- K₂CuP (Cmcm), Cu_P[0], 32-atom host supercell, chemical potentials taken from the elemental phases: DFT (PBEsol) E_f 3.77 eV
- HfWSi (Pnma), Li_W, 1 of 8 replaced: DFT-LDA density of states within about 0.4 eV of the Fermi energy 0.377 states/eV per atom
- Sn₃Ge₅S₂Se₄Te₂ (I4mm): r2SCAN meta-GGA (remark: doubtful: it includes the strain energy of another functional's geometry) enthalpy of formation -0.19 eV per atom
- Pd₂Al, (001) thin film, thickness of about 15 Å, with substitution of the outermost Pd by Ag: PBEsol+DMFT long-time d-shell moment in the paramagnet (maximum over sites) 0.007 Bohr magnetons, largest instantaneous d-shell magnetic moment 0.658 Bohr magnetons, quasiparticle mass enhancement 1.011
- cadmium diarsenide (I4₁22): HSE12s theoretical largest gap near E_F 0.935 eV, theoretical energy separation between the highest filled and lowest empty states 0.935 eV; vs experimental value: band gap 1.0 eV (approximate value, crystalline)
- CaAuP (P6₃/mmc), Si_P, 1 of 8 replaced: SevenNet-0+D3(BJ) (machine-learned potential) ΔE_sub 0.65 eV
- Sc₄PtIn₃(110) surface (P4/mmm), 4.6 Å slab: HSE06 hybrid DFT theoretical bandgap energy 0.00 eV
- HfTi₂Te₃ (P-62c): HSE06 hybrid DFT V/N 21.7 A^3/atom